Formula & Space group & System & Functional & Result \\
\hline
In4S3Se3 & Pm & - & r²SCAN+D3(BJ) & effective mass of electrons 0.17 m₀ \\
FePd3Cu & Cmcm & (100) surface, 5.8 Å film & DFT-PBEsol & density of states N(E) averaged over approximately E$_{F}$ ± 0.2 eV 0.802 states/eV per atom; spin polarisation near the Fermi level -64.33 %; max. atomic spin moment m$_{s}$ 3.373 Bohr magnetons \\
PbSnSSe & R-3m & (10-10) surface plane, slab thickness = 6.0 Å & HISS & IP 5.34 eV \\
InGa3P3As & R3m & neutral As-on-In antisite, 32-atom cell, from the pure elements & PET-OMAD-S (machine-learned potential) & defect formation energy 1.04 eV \\
In2Ga2P3As & P3m1 & (11-20) surface, 6.0 Å film & hybrid DFT (HSE06) & mean nearest-neighbour distance 2.425 angstrom; geometric slab thickness excluding atomic radii 4.794 angstrom; minimum distance between any two atoms 2.304 angstrom \\
YPdAs (yttrium palladium arsenide) & P6$_{3}$mc & - & DFT (r2SCAN) & E$_{form}$ -1.31 eV per atom \\
SrGaSiH & P3m1 & (11-20) surface plane, slab thickness = 4.2 Å & hybrid DFT (HSE06) & calculated band-gap energy 1.11 eV \\
MoN2 & P-6m2 & (11-20) surface, 11.5 Å film & DFT (LDA) & work function 3.57 eV \\